Calculated properties

α-cristobalite SiO2(101) surface with 4.9 single silanols/nm², etch step (*O)2GeF2 + HF(g) → (*O)GeF3 + *OH (HF breaking the Ge-O back bond; once the site has reacted with 1 HF; Ge in place of the reacting Si atom), computational cell spanning 1.63 nm² in the surface plane by RPBE//r2SCAN+rVV10 (remark: r2SCAN+rVV10 missed its lab check on barriers) → E_a (from the adsorbed state) 1.00 eV, energy of the transition state with respect to the infinitely separated reactants 0.69 eV, back-reaction barrier 0.60 eV
H-covered Si(110), reaction SiHCl3(g) + H* → SiHCl2* + HCl(g) (exchange with a surface group; the two bonds swap partners) at a surface Si atom, cell cross-section 1.25 nm² parallel to the surface by ωB97M-V//r2SCAN+rVV10 with a CCSD(T) cluster correction (remark: not checked against measurements) → E_a from the adsorbed state 2.81 eV, E_TS − E(separated reactants) 2.49 eV, E_b,rev referenced to the adsorbed products 1.96 eV, energetic span δE, max(E_j − E_i) with state j after state i, desorption included 2.81 eV